Within MS-B86bl, rhombohedral ordered In0.5GaAl0.5O3 in R-3, No. 148 (remark: doubtful: the cell isn't fully relaxed) is found to have a formation energy per atom of -1.9 eV atom⁻¹.
Within r2SCAN, Pb3Ge2Si in P3m1 is found to have a N(E) within ~0.2 eV of EF of 0.112 states/eV per atom.
Within HSE12+SOC, Ag2CdPbS2Se2 in Fmm2 (+2.4% shear strain between [100] and [010]) is found to have a ΔE vs. the undeformed cell of 0.370 meV per atom and a τ_shear of 0.182 GPa.
rhombohedral ordered Mg0.5Zn0.5Te in R3m, No. 160 was studied in PBEsol+D3 (remark: doubtful: it includes the strain energy of another functional's geometry), where its formation energy per atom equals -0.5 eV atom⁻¹.